Computed values

Task: estimate the HSE06-D3(BJ)//r2SCAN+rVV10 with a ωB97M-V cluster correction result for the reaction Ga(CH3)3(g) → Ga(CH3)2* + CH3* (dissociative adsorption) at two bonded surface atoms (bare Si and bare Si) on otherwise hydrogen-covered silicon (110) surface (1.25 nm² surface cell) (remark: not checked against measurements).
Answer: adsorption energy before reaction (negative if bound) -0.71 eV and reaction energy (from the separated reactants to the product) -2.92 eV

Task: estimate the rev-vdW-DF2//r2SCAN+rVV10 result for the reaction O-H* + Si(nPr)(OMe)3 → O-Si(OMe)3* + C3H8 (first ligand exchange) on silanol-terminated SiO₂(101) in the α-cristobalite structure, α_OH = 4.9 OH/nm² (single silanols only) (1.63 nm² surface cell) (remark: not checked against measurements).
Answer: adsorption energy before reaction (negative if bound) -1.05 eV, reaction energy (from the separated reactants to the separated products) -1.81 eV, reaction energy (from the separated reactants to the separated products, at the best site found) -1.96 eV, reaction energy (from the separated reactants to the adsorbed products, before desorption) -1.88 eV and desorption energy of the gaseous product 0.07 eV